| formula | system | functional | remark | result |
|---|---|---|---|---|
| bare m-HfO2(001) surface | C atom (bonded to 3 F and C; C-F 1.31 to 1.43 Å, C-C 1.54 Å) of intact adsorbed hexafluoroacetylacetone (enol), coverage 0.95 per nm² | HSE06 ΔSCF on r2SCAN+rVV10 geometries | not checked against measurements; the surface is metastable, as it has a lower form; at best metastable, as a reacted form is lower; a bond of the surface opens; less sure, as electrons probably drifted into a level that the hole pulls down | C 1s core-level shift with respect to the C atom of gaseous hexafluoroacetylacetone that is bonded to 3 F and C and lies 1.34, 1.34, 1.34 and 1.52 Å from its heavy neighbours -0.87 eV |
| (101) surface of α-cristobalite SiO2 with a single-silanol density of 4.9 nm⁻² | C atom (in C13H17HfO4; bonded to H, O and 2 C) of the adsorbed product of the step O-Hf(MeCp)2(OMe)* + O3 → O-Hf(MeCp)(OMe)(MeCpO3)* (earlier: Hf(MeCp)2Me(OMe) binds at O-H and loses Me as CH4), coverage 0.61 per nm² | r2SCAN ΔSCF on r2SCAN+rVV10 geometries | not checked against measurements; the product may have lower forms | core-level C 1s binding-energy shift (relative to C bonded to H, 2 C and Hf in gaseous Hf(MeCp)2Me(OMe), a mean over 4 such atoms) 2.03 eV; initial-state part of the C 1s shift (relative to C bonded to H, 2 C and Hf in gaseous Hf(MeCp)2Me(OMe), a mean over 4 such atoms) 2.34 eV; final-state (screening) part of the C 1s shift (relative to C bonded to H, 2 C and Hf in gaseous Hf(MeCp)2Me(OMe), a mean over 4 such atoms) -0.31 eV |
| bare (0001) surface of α-Al2O3 | C atom (bonded to 3 H and C; one of 2 alike) of intact adsorbed HNEt2, coverage 0.73 per nm² | HSE06 ΔSCF on r2SCAN+rVV10 geometries | not checked against measurements | core-level C 1s binding-energy shift (relative to C bonded to 3 H and C in gaseous HNEt2) -0.32 eV |